Computed values

Compound & Symmetry & Theory & Density [g/cm³] & Mean distance to the nearest neighbour [Å] & Lattice constant a [Å] & Lattice constant b [Å] & Lattice constant c [Å] & Β of the conventional cell [°] \\
\hline
monoclinic YAl$_{3}$N$_{4}$ & C2/m, monoclinic & PBE & 4.487 & 2.034 & 9.968 & 3.006 & 5.627 & 97.39 \\